## Cs4CdP2 (C2/m)
HSE06 hybrid DFT results
calculated energy gap: 1.1 eV

## potassium sulphite (K2SO3) (P-3m1)
HSE06 hybrid DFT results
calculated energy gap: 6.4 eV

## CdBa2Se3 (Pnma)
r2SCAN+rVV10 results
calculated energy gap: 2.2 eV

## silver bismuth disulfide (AgBiS2) (R-3m)
HSE06 hybrid DFT results
calculated energy gap: 1.1 eV
experimental value: AgBiS2 (phase not stated): band gap 0.9 eV (reflectivity)

## niobium metal (Nb)
r2SCAN meta-GGA results
calculated energy gap: 0.0 eV
experimental value: band gap 0 eV (a metal, no gap)

## InAgGeSe4 (I-4)
HSE06 hybrid DFT results
calculated energy gap: 1.9 eV
experimental value: InAgGeSe4 (tetragonal): band gap 1.58 eV

## lead bismuth oxyiodide (PbBiO2I) (I4mm)
HSE06 hybrid DFT results
calculated energy gap: 2.6 eV
experimental value: PbBiO2I (I4/mmm): band gap 1.9 eV

## NaMgPO4 (P21/c)
HSE06 hybrid DFT results
calculated energy gap: 6.5 eV